* AlGa2BN4 (space group Cm), at 5 GPa: DFT-PBEsol volume per atom 9 Å³ per atom
* Ta2Nb3N5 (space group Amm2): PET-OMAD-S (machine-learned potential) volume per atom 11 Å³ per atom
* Li3SrScTe4 (space group P-43m): DFT-PBE elastic constant C<sub>44</sub> 5.61 GPa, ν (Hill average) 0.391, longitudinal wave speed c<sub>L</sub> in a polycrystal 3.252 km s⁻¹, transverse sound velocity v<sub>t</sub> of the polycrystalline aggregate 1.374 km s⁻¹, Θ<sub>D</sub> (elastic) 142.1 K
* Cu2O (space group Pn-3m): HSE03 computed lowest direct band-gap energy E<sub>dir</sub> 1.965 eV [experimental value: band gap = 2.17 eV (300 K, direct)]